First-principles data

Ga vacancy near the interface of Al2O3 on GaN(0001), 0.8-Å depth in GaN relative to interface 1, (0001) (Ga-polar) GaN face adjoining Al2O3, bonded to 3 N plus 1 O atoms by DFT-HSE06 (remark: one site in one model; the defect moves or rebonds away from this site; includes a wider rearrangement of the stack; not converged with the cell's size; this method missed its lab check) → +4/+3 CTL relative to the GaN VBM 0.22 eV, (+4/+3) charge transition level below the CBM of GaN 2.99 eV, (+4/+3) charge transition level above the a-Al2O3 VBM 0.64 eV, EC − Et (+4/+3, a-Al2O3) 4.80 eV, +3/+2 CTL relative to the GaN VBM 1.57 eV, (+3/+2) charge transition level below the CBM of GaN 1.64 eV